{"compound": "orthorhombic Fe3Sr2O3S2", "space_group": "#55", "method": "r2SCAN", "S quadrupolar coupling constant CQ (absolute value) [MHz]": 4.65, "highest NQR transition frequency for S [MHz]": 2.33}
{"compound": "tetragonal Re2Tl3OCl10", "space_group": "#139", "method": "r²SCAN+rVV10", "hydrostatic pressure coefficient of the energy gap [meV/GPa]": -26.6, "theoretical V(dE_g/dV) [eV]": 0.70, "theoretical change in the smallest direct energy gap per unit volumetric strain [eV]": 0.36, "logarithmic volume derivative of the magnetic moment": 0.32, "inverse volume compressibility [GPa]": 26.1}
{"compound": "monoclinic Cr2GaKO8", "space_group": "#12", "method": "r2SCAN", "per-atom electron population of the occupied Cr(3d) states": 3.9, "occupied Cr 3d band center relative to the valence band maximum [eV]": -3.65, "per-atom electron population of the occupied O(2p) states": 4.7, "occupied O 2p band center relative to the valence band maximum [eV]": -2.15}
{"compound": "tetragonal In3RhLa4", "space_group": "#123", "method": "r2SCAN", "heat of formation [eV atom⁻¹]": -0.6}
{"compound": "Rb2Li3GaO4", "space_group": "Ibam", "method": "r²SCAN+SOC", "valence-band spin-splitting energy [meV]": 0.00, "valence-band spin-splitting constant [eV Å]": 0.00, "spin splitting of the conduction band [meV]": 0.00, "k-linear conduction-band spin-splitting coefficient [eV Å]": 0.00}
{"compound": "AlVW2O8", "space_group": "P2/c", "method": "r²SCAN+U", "heat of formation [eV atom⁻¹]": -2.5}
{"compound": "triclinic C15H18N2O", "space_group": "#1", "method": "r²SCAN+rVV10 shifted to the HSE06 gap", "direct absorption onset at α = 1 μm⁻¹ [eV]": 4.92, "theoretical absorption onset energy minus bandgap [eV]": 0.34, "direct absorption onset at α = 10 μm⁻¹ [eV]": 5.41, "direct absorption coefficient at 589 nm [per μm]": 0.00, "ideal PCE at 0.5 μm absorber thickness (direct transitions only) [%]": 0.0}
{"compound": "LaZnGe", "space_group": "P-6m2", "method": "r2SCAN", "Im ε_inter at ħω = 0.5 eV": 0.06, "Im ε_inter at ħω = 0.75 eV": 0.81, "Im ε_inter at ħω = 1 eV": 3.8, "Im ε_inter at ħω = 1.25 eV": 14, "Im ε_inter at ħω = 1.5 eV": 32, "Im ε_inter at ħω = 2 eV": 11}
{"compound": "Cs2ReCl5F", "space_group": "I4mm", "method": "HSE06", "theoretical band gap [eV]": 3.1}
{"compound": "orthorhombic AlInZnO4", "space_group": "#63", "method": "HSE06", "theoretical min. direct gap [eV]": 3.51, "theoretical band gap with SOC [eV]": 3.35}
{"compound": "BaGa2O4", "space_group": "Ama2", "method": "r2SCAN", "per-atom electron population of the occupied Ba(5p) states": 5.9, "occupied Ba 5p band center relative to the valence band maximum [eV]": -10.18, "per-atom electron population of the occupied Ga(4s) states": 0.5, "occupied Ga 4s band center relative to the valence band maximum [eV]": -5.05, "per-atom electron population of the occupied Ga(4p) states": 0.8, "occupied Ga 4p band center relative to the valence band maximum [eV]": -2.87}
{"compound": "LaZn2GeN", "space_group": "Cmcm", "method": "r2SCAN", "elastic constant C11 [GPa]": 199, "elastic constant C12 [GPa]": 47.3, "elastic constant C13 [GPa]": 81.1, "elastic constant C22 [GPa]": 179, "elastic constant C23 [GPa]": 67.5, "elastic constant C33 [GPa]": 148}
{"compound": "orthorhombic Ru3Mn", "space_group": "#44", "method": "r2SCAN", "plasma frequency [eV]": 4.61, "root-mean-square Fermi velocity [×10⁵ m/s]": 3.76, "bulk resistivity × electron mean free path [×10⁻¹⁶ Ω m²]": 9.46, "minimum plasma energy ħω_p [eV]": 3.41, "ħω_p (max) [eV]": 5.14, "ρλ product along the best axis [×10⁻¹⁶ Ω m²]": 7.97}
{"compound": "rhombohedral Rh4Hf2MgLi", "space_group": "#166", "method": "r2SCAN", "reflectance at a wavelength of 450 nm [%]": 45, "reflectance at a wavelength of 550 nm [%]": 33, "reflectance at a wavelength of 633 nm [%]": 59, "reflectance at a wavelength of 650 nm [%]": 62}
{"compound": "orthorhombic Li8Sb2Se", "space_group": "#71", "method": "HSE06", "theoretical band gap [eV]": 1.3}
{"compound": "rhombohedral Ni3Ge2", "space_group": "#166", "method": "r2SCAN", "G-modulus [GPa]": 74.2, "Young's modulus of elasticity [GPa]": 193, "Poisson ratio (ν)": 0.30, "mass density [g/cm^3]": 8.24, "inverse volume compressibility [GPa]": 162, "AU": 0.11}